## rutile SnO2 (space group P42/mnm), Zn on Sn's site next to a vacancy of O, charge 0, atom: Sn with 5 O at 1.95 to 2.04 Å, 2.3 Å from the defect
r²SCAN results
ground-state Bader charge of Sn: 2.48 e
Sn Bader charge variation ΔQ with respect to the perfect lattice: -0.10 e

## gaseous TiF(NH2)⁻, doublet, anion of: amidofluorotitanium
ωB97X-D3(BJ) results
zero-point energy: 0.667 eV
harmonic wavenumber of the lowest-frequency vibration: 97 cm^-1
highest harmonic vibrational frequency: 3654 cm^-1

## HfZrO4 (space group Pc, no. 7), Pt substituting for Hf, defect with net charge -2 in the polar orthorhombic polymorph, (001) planes occupied alternately by hafnium and zirconium
r²SCAN results
net Bader charge of one hafnium atom located 3.7 Å from the centre of the defect: 2.65 e
mean Bader charge on 2 Zr atoms at 4.1 Å from the defect centre: 2.66 e
net Bader charge of one zirconium atom located 4.3 Å from the centre of the defect: 2.64 e

## amorphous In-Zn oxide (In:Zn = 1:1), In atom (bonded to 5 O and 1 H; to 6 O without the defect; 2.10 Å from the defect) at an O vacancy holding two H (charge 0; as two H on metals; the missing O was bonded to 2 In and 1 Zn; nearest metals Zn at 1.9 Å, In at 2.0 Å, In at 2.1 Å, In at 3.1 Å and In at 3.4 Å)
LAK on r2SCAN geometries results
remark: such values missed their lab check, which had only other elements; a learned potential made the glass; includes a lasting rearrangement of the glass; the sign means little, as η is near 1
¹¹⁵In NMR quadrupolar coupling parameter C_Q: -313 MHz

## dissociative electron attachment to gas-phase MoBr3 yielding Br⁻ and MoBr2
ωB97M-V//ωB97X-D3(BJ) results
remark: not checked against measurements
thermodynamic threshold energy at 0 K: -0.04 eV

## diamond (C), Ge substitutional, zero net charge
GGA-PBEsol results
direction-independent on-site spring constant k of germanium: 51.7 eV/Å²

## Si0.5Ge0.5(100)-(2×1) with Cl-capped dimers (one Cl per dimer atom) and adsorbed SiH2Cl2, molecular adsorption, coverage 0.82 nm⁻²
r2SCAN+rVV10 results
remark: one random arrangement of the alloy
minimum nonbonded Si(ads)···Cl(surf) distance: 3.49 Å
largest Si-H bond length change, adsorbed minus free molecule: -0.004 Å
largest Si-Cl bond length change, adsorbed minus free molecule: 0.004 Å

## elementary step SiClF3* → SiF3* + Cl* on the Ni-terminated (100) surface of δ-Ni2Si (axes b < a < c)
harmonic transition-state theory on rev-vdW-DF2 results
remark: this method missed its lab check on barriers
log10 of the forward rate constant in s⁻¹ at 200 °C: 8.9
log10 of the forward rate constant in s⁻¹ at 300 °C: 9.5
log10 of the forward rate constant in s⁻¹ at 400 °C: 9.9
common logarithm of the rate constant of the back reaction in s⁻¹ per site, at 300 °C and unit coverages: 1.6
log10 of the reaction probability per gas-surface collision at 300 °C: -2.6

## pristine W(110), Mo(C6H6)2 adsorbed, cell footprint 1.13 nm²
transition-state theory on r2SCAN+rVV10 results
remark: a structure isn't fully relaxed; crowded by its periodic images; the adsorbed molecule has a nearly broken bond
activation energy of non-dissociative desorption at 250 °C (Arrhenius): 5.39 eV
log10 of the pre-exponential factor for molecular desorption in s⁻¹ at 250 °C: 19.2
log10 of the molecular desorption rate constant in s⁻¹ at 150 °C: -45.0
log10 of the molecular desorption rate constant in s⁻¹ at 250 °C: -32.7
log10 of the molecular desorption rate constant in s⁻¹ at 350 °C: -24.4
log10 of the molecular desorption rate constant in s⁻¹ at 450 °C: -18.4

## I in place of one N atom 4.3 Å below the TiN(100) surface
rev-vdW-DF2 results
remark: run without spin, though it may be magnetic
vertical position of I above the clean surface's outermost atoms: -4.04 Å
deviation of the iodine atom from the regular lattice position: 0.26 Å
distance between I and the closest Ti atom: 2.41 Å
distance between I and the closest N atom: 2.94 Å
AIM atomic charge q_I: -0.49 e
maximal displacement magnitude among host atoms: 0.61 Å

## amorphous InGaZnO4 of low density (5.24 g/cm³), O atom (bonded to 2 In and 2 Zn at 1.98 to 2.19 Å), defect-free, quenched sample 5
r²SCAN results
remark: such values missed their lab check; a learned potential made the glass
C_Q (e²qQ/h) of ¹⁷O: 2.38 MHz
EFG asymmetry parameter η: 0.17

## D022 Al3Hf(112) with 7.8 O atoms per nm², deposited at random and annealed, mean of 2 samples, 116 Å² surface cell
r²SCAN results
remark: not checked against measurements
share of surface-reflected electrons that conserve k∥: 0.43
electron interband reflection coefficient: 0.34